DFT results

Compound; Case; Functional; Remark; Polar cation–anion off-centring along the film normal in cation layer 13 [Å]; Polar cation–anion off-centring along the film normal in cation layer 14 [Å]; Polar cation–anion off-centring along the film normal in cation layer 15 [Å]; Polar cation–anion off-centring along the film normal in cation layer 16 [Å]; Polar cation–anion off-centring along the film normal in cation layer 17 [Å]
short-circuited capacitor of tetragonal P4mm PbZr₀.₅Ti₀.₅O₃(001) with Rh-terminated RhAl(001) electrodes; 17 cation planes thick, ending in (Zr,Ti)O2, ordered alloy, CsCl-type RhAl strained to fit the film, abrupt single-domain model, planes counted from the interface that the polarization points away from; r2SCAN+rVV10; "not checked against measurements; the electrode is strained by up to 5.2%"; 0.31; 0.41; 0.31; 0.38; 0.31